orthorhombic copper germanide by r2SCAN -> distance from germanium to the furthest atom in its first coordination sphere 2.665 Å